Simulation summary

HSE06+BSE gives geikielite (magnesium titanium trioxide) in R-3 a binding energy of the lowest Q = 0 exciton of 0.934 eV, a first bright exciton energy EX of 4.410 eV and a RI at 589 nm (incl. excitons) of 2.227. Experimentally, MgTiO3 (R-3) has a refractive index of 2.19 (geikielite (hexagonal), mean index).